Task: estimate the LDA result for the point defect Cd_S× in spinel Lu2CdS4 (supercell size: 28 atoms).
Answer: mean outward NN displacement Δr around the defect 0.232 Å and maximum host-atom displacement Δr_max 0.490 Å

Q: What does GGA-PBE give for the point defect Vac_Ga× in GaAlO3 (space group R32, #155) (supercell size: 40 atoms)?
A: The mean outward NN displacement Δr around the defect is 0.150 Å and the maximum host-atom displacement Δr_max is 0.368 Å.

Task: estimate the r²SCAN result for the point defect Vac_Sb× in La5Sb3 (space group P6_3/mcm, #193) (supercell size: 32 atoms).
Answer: mean outward NN displacement Δr around the defect 0.029 Å and maximum host-atom displacement Δr_max 0.115 Å

Q: What does GGA-PBE give for a neutral O vacancy (next to 2 Ir and 1 W) in IrWO5 (space group Amm2) (28-atom cell)?
A: The mean outward NN displacement Δr around the defect is -0.153 Å and the maximum host-atom displacement Δr_max is 0.233 Å.